compound & system & theory & remark & result \\
\hline
breaking of the Si-O bond in a cluster model of SiGe, SiH2(GeH3)-OH, on reaction with HF in the aqueous phase & extra explicit waters: 3, etchant: 1 M, mechanism: associative & PBE0-D3(BJ)/SMD//B3LYP-D4 & this method missed its lab check & Gibbs free energy of association of the separated reactants into the reactant complex at 25 °C 17.0 kJ/mol; Gibbs energy change from the separated reactants to the first intermediate (adduct) at 25 °C 55.4 kJ/mol; second-intermediate free energy referenced to the free reactants (adduct, 25 °C) 13.1 kJ/mol; ΔG of the product complex vs. separated reactants (25 °C) 14.5 kJ/mol \\
O3 adsorbed on Ru(0001) precovered with 2.9 tmm per nm² & 1.02 nm² cell, tmm: trimethylenemethane & rev-vdW-DF2 & this method missed its lab check on clean surfaces; the program warned about an electronic state; includes a transfer of charge that depends on the cell, and is probably overstated; an adsorbed state may be short-lived; only a state on top of the layer, and a chemisorbed one may have been missed; it may split as it lands & energy of adsorption (negative = exothermic) -0.92 eV \\